Computed values

Crystal & System & Theory & Remark & Isotropic ⁶⁷Zn hyperfine coupling constant [MHz] & Smallest-magnitude principal value of the ⁶⁷Zn hyperfine tensor [MHz] & ⁶⁷Zn hyperfine tensor eigenvalue of second-largest magnitude [MHz] & ⁶⁷Zn hyperfine coupling A$_{zz}$ (largest-magnitude principal value) [MHz] \\
\hline
amorphous oxide with a metal composition of In:Ga:Zn = 1:3:6 & Zn atom (neighbours O at 1.85, 1.90 and 1.99 Å; nearest metal Zn at 2.95 Å; 2.43 Å from the defect) at an O vacancy (charge +1; the missing O was bonded to 1 In, 1 Ga and 1 Zn; nearest metals In at 2.1 Å, Ga at 2.2 Å, Zn at 2.4 Å, Zn at 3.2 Å and Ga at 3.2 Å) & LAK on r²SCAN geometries & not checked against measurements; a learned potential made the glass; it may ionize in a larger cell; the isotropic part lacks core polarization; this form is never the stable one in HSE06 & 7.0 & 3.9 & 6.0 & 11.2 \\